Cd₅TeSe₄ [I4̄, No. 82], neutral vacancy on the cadmium sublattice (VCd)
functional: r2SCAN+rVV10
ΔM_tot per vacancy: 0.00 μ_B

Ru2Si3 [Pbcn], interstitial C
functional: r2SCAN
binding energy of an extra carbon atom to the host lattice: -3.45 eV
excess volume of the cell with one added C atom over the pristine cell: 8.4 Å³
M_tot(host cell + one C atom) − M_tot(host cell): 0.00 μ_B

chalcopyrite-type zinc germanium diphosphide, (102) surface plane
functional: r2SCAN
surface energy per unit area: 0.9 J m⁻²

Ga₃Cu₂Y₃ [Cmcm, No. 63]
functional: r2SCAN
bulk elastic modulus: 83 GPa